Calculated properties

| Compound | Space group | Theory | Remark | Magnetic moment [μB per atom] |
|---|---|---|---|---|
| cubic UPt4Au | F-43m | r²SCAN | - | 0.00 |
| tetragonal Zr2Pt2GaAs | I-42d | r²SCAN | - | 0.00 |
| hexagonal BaPd5 | P6/mmm | r²SCAN | - | 0.00 |
| cubic BaSrPtBi | F-43m | r²SCAN | the magnetic order is undecided | 0.06 |
| NpAl4 | Imma | r²SCAN | - | 0.00 |
| wolframite-type MgWO4 | P2/c | r²SCAN | - | 0.00 |
| monoclinic Sr2La3H13 | C2 | r²SCAN | - | 0.00 |
| Sc2MgZrAs4 | Cmmm | r²SCAN | - | 0.00 |
| tetragonal LiBa2ScSi2 | P-4m2 | r2SCAN+rVV10 | - | 0.00 |
| KAs4O6Cl | Fmm2 | vdW-DF3-opt2 | - | 0.00 |
| monoclinic Rh6Ir4Ge | C2/m | r²SCAN | - | 0.00 |
| cubic Pa3As4 | I-43d | GGA-PBE | - | 0.00 |
| trigonal Pd3H2 | P-3m1 | r²SCAN | - | 0.00 |
| Be2ZrTe4 | R-3m | r2SCAN+rVV10 | - | 0.00 |
| rhombohedral Ca3S2F2 | R-3m | GGA-PBEsol | - | 0.00 |
| trigonal TlYTe2 | P-3m1 | r2SCAN+rVV10 | - | 0.00 |